crystal & symmetry & system & theory & remark & result \\
\hline
hydroxylated m-HfO$_{2}$(-111) surface (OH coverage: 2.3 nm⁻² terminal, 2.3 nm⁻² bridging) & - & band of the O-H stretch of OH bonded to two Hf (one mode per cell) at the reacting site after the step O-H* + HfCl4 → O-HfCl3* + HCl, 1.3 nm² cell & rev-vdW-DF2 & the product may have lower forms & mean length of the stretching bonds 0.973 Å \\
2H-WS$_{2}$ & - & Ni$_{W}$, with the pure elements as reservoirs & rev-vdW-DF2 with HSE06 band edges & a lower state may be missing; not checked against measurements & formation energy with Fermi level in mid gap 4.26 eV; most stable charge with Fermi level in mid gap -1 e \\
B1 P1 & F-43m, no. 216 & (112) antiphase boundary, mean of two inequivalent boundaries & HSE06 on r²SCAN geometries & not checked against measurements & fault energy 1060 mJ/m² \\
GeCl$_{4}$ on 2×1-reconstructed Si$_{0.5}$Ge$_{0.5}$(100) with both atoms of each dimer capped by one H & - & coverage 0.82 per nm², intact & RPBE-D3//r²SCAN+rVV10 & not checked against measurements; one random arrangement of the alloy; at best metastable, as a reacted form is lower in r2SCAN+rVV10 & adsorption energy (negative if bound) -0.33 eV \\
Si(111), with one H on each top Si atom & - & band of the Si-H stretch of SiH bonded to three Si (the higher in wavenumber of 2 such; 2 modes per cell) at the reacting site after the step Si-H* + Hf(NEtMe)4 → Si-Hf(NEtMe)3* + HNEtMe, 1.2 nm² cell & rev-vdW-DF2 & the product may have lower forms & harmonic wavenumber (intensity-weighted mean) 2119 cm-1 \\
gaseous Ir(O)H & - & name: hydridooxoiridium & ωB97M-V//ωB97X-D3(BJ) & - & ground-state spin multiplicity 3 \\
monoclinic Ga$_{2}$O$_{3}$ & - & V$_{Ga}$, on the Ga site with 4 O neighbours at a mean 1.84 Å, net spin 2 μB at charge +1 and 1 μB at charge 0 & DD-r²SCAN & the same atoms are lower as another defect; one charge is never the lowest (negative U); the host also self-traps holes; such values missed their lab check & vertical emission energy if radiative (hole capture at charge 0) 1.12 eV; vertical photoionization energy (hole release from charge +1) 3.99 eV \\
CuAu-I Ga$_{0.5}$Al$_{0.5}$As & - & Zn$_{Ga}$, an ordered alloy, with the pure elements as reservoirs & rev-vdW-DF2 with HSE06 band edges & not checked against measurements & formation energy with Fermi level in mid gap 0.30 eV; most stable charge with Fermi level in mid gap -1 e \\
C_O in free-standing monolayer BiOCl & - & - & rev-vdW-DF2 & one charge is never the lowest in HSE06 (negative U); such values missed their lab check & transition level above valence band (0/-1) 1.49 eV; transition level below conduction band (0/-1) 1.26 eV; transition level relative to the vacuum level (0/-1) -6.17 eV; transition level above valence band (-1/-2) 1.36 eV; transition level below conduction band (-1/-2) 1.40 eV; transition level relative to the vacuum level (-1/-2) -6.30 eV \\
zincite (ZnO) & - & (H$_{i}$–Mg$_{Zn}$) defect complex, charge +1, Cs symmetry, local vibrational mode: the highest of 7 found about its light atoms, mainly a stretch of O-H & DFT-r2SCAN & - & harmonic wavenumber 3692 cm-1; harmonic wavenumber (D in place of the defect's H) 2685 cm-1; harmonic wavenumber (¹⁸O in place of ¹⁶O at an O 0.97 Å from the defect's H) 3680 cm-1 \\
C & Fd-3m, no. 227 & As$_{C}$, charge 0, spin 1/2, about C3v symmetry, nucleus: C with 4 C at 1.53 to 1.55 Å, 4.38 Å from the atom with the most spin, mean of 3 alike & r²SCAN on HSE06 geometries & the cell is far too small for this state & net spin on the atom (in its Voronoi cell) 0.008 electrons \\
clean 2×1 Si(001) with all top-layer sites occupied by phosphorus & - & neutral P atom on Si's site, 2.36 nm² cell & r²SCAN+rVV10 & - & mean length of the P atom's bonds to the host (in the ninth atomic layer) 2.35 Å \\
fragmentation of adsorbed RuH(PF$_{3}$)$_{4}$ into RuH(PF$_{3}$)$_{3}$ and PF$_{3}$ adspecies on Al-terminated RuAl(100) & - & - & harmonic transition-state theory on RPBE//rev-vdW-DF2 & an adsorbate has partly split & log10 of the backward rate constant in s⁻¹ (300 °C, per site at unit coverages) -14.4 \\
removal of one oxygen atom from an isolated TiOCl molecule to leave TiCl & - & - & B2GP-PLYP-D3(BJ)//ωB97X-D3(BJ) & not checked against measurements & bond dissociation energy at 0 K 7.16 eV \\
loss of one N atom from adsorbed CH$_{2}$N to the Al/Co-terminated CoAl(110) surface, leaving CH$_{2}$* and N* & - & - & r²SCAN+rVV10//rev-vdW-DF2 & the same calculation in rev-vdW-DF2 missed its lab check; the slab's lower magnetic state isn't used & activation barrier from the adsorbed reactant 1.89 eV \\
C6* chain scission to CCCC* and C2* over Si-terminated TaSi$_{2}$(10-12) & - & chain-C6: a chain of bare carbon atoms & r²SCAN+rVV10//rev-vdW-DF2 & the same calculation in rev-vdW-DF2 missed its lab check & activation barrier from the adsorbed reactant 1.39 eV \\
centrosymmetric orthorhombic Hf$_{0.5}$Zr$_{0.5}$O$_{2}$ (space group Pbcn) with 3.12% of the cations replaced by Ge and 1.56% of the O sites left vacant without charge compensation & - & stress-free, one quasi-random Zr16Hf15GeO63 cell & DFT-r2SCAN & not checked against measurements & energy relative to the polar Pca21 phase 58.5 meV per formula unit \\
MnP-type NiSi(010) / CsCl-type RhAl(110) junction & - & listed from the bottom up, matched at 4:9 surface cells, strained by up to 2.1%, each crystal's close-packed rows turned from the last one's by 9° & DFT-r2SCAN & an idealized interface & interlayer spacing (between the lower NiSi and the upper RhAl) 2.12 Å; shortest Si-Al distance (between the lower NiSi and the upper RhAl) 2.48 Å; shortest Si-Rh distance (between the lower NiSi and the upper RhAl) 2.31 Å; shortest Ni-Al distance (between the lower NiSi and the upper RhAl) 2.39 Å; shortest Ni-Rh distance (between the lower NiSi and the upper RhAl) 2.55 Å \\
one Pt atom on free-standing monolayer h-BN with a single B vacancy & - & - & HSE06+rVV10 on r²SCAN+rVV10 geometries & not checked against measurements; leaving the opening costs more & barrier to pass through the sheet from where it lands 1.38 eV \\
amorphous indium zinc oxide with an atomic In:Zn ratio of 5:1 & - & Zn atom (bonded to 4 O; 3.63 Å from the defect) at an O vacancy (charge +2; the missing O was bonded to 4 In and 1 Zn; nearest metals Zn at 2.2 Å, In at 2.5 Å, In at 2.6 Å, In at 2.7 Å and In at 2.8 Å) & LAK on r²SCAN geometries & such values missed their lab check; a learned potential made the glass & quadrupole coupling C_Q of ⁶⁷Zn -18.5 MHz \\
gas-phase dissociative ionization e⁻ + GeMe3(OSiH3) → GeMe3⁺ + SiH3O + 2 e⁻ & - & - & r²SCAN-D4//ωB97X-D3(BJ) & not checked against measurements & thermochemical threshold energy at 0 K 10.94 eV \\
a-InGaZnO (In:Ga:Zn = 1:1:2) & - & Ga atom (with a share of the trapped electrons; neighbours O at 1.85, 1.85 and 1.87 Å; nearest metal In at 2.56 Å; 2.82 Å from the defect) at interstitial H (charge -1; as a hydroxyl; nearest metals Ga at 2.5 Å, In at 2.7 Å, Ga at 2.8 Å, In at 3.0 Å and Zn at 3.1 Å) & DFT-r2SCAN & a learned potential made the glass; the structure isn't a minimum in HSE06; metals trap two of the electrons, and in HSE06 such forms are almost never as stable as charge +1; includes a lasting rearrangement of the glass & gain of s electrons in the atom's sphere (relative to the same atom without the defect) 0.06 \\
unsupported (101) nanosheet comprising 8 cationic layers of orthorhombic Pca21-Hf$_{0.5}$Zr$_{0.5}$O$_{2}$ & - & polar axis c, Hf and Zr in alternate planes, at -1.5% biaxial strain, with 1 × (OH⁻ added on the positive face and H⁺ added on the negative face) per 36 Å² cell & HSE06 on r²SCAN+rVV10 geometries & not checked against measurements; rough, as the bare film leaves this phase & energy change from the bare film (per pair of charges put on the faces, taking up H2O, negative if favorable) -2.820 eV \\
polar orthorhombic (Pca21) Hf0.5Zr0.5O2 with Er on 6.25% of the cation sites and compensating vacancies on 1.56% of the O sites & - & (111) film at -2% biaxial strain, one quasi-random Hf15Zr15Er2O63 cell, single domain, axis 1 the long one and 3 along the polarization as counted from fluorite & DFT-r2SCAN & not checked against measurements & piezoelectric constant e33 -1.53 C/m²; piezoelectric constant e31 -0.98 C/m²; piezoelectric constant e32 -1.60 C/m²; piezoelectric constant e15 -0.11 C/m²; piezoelectric constant e24 0.74 C/m² \\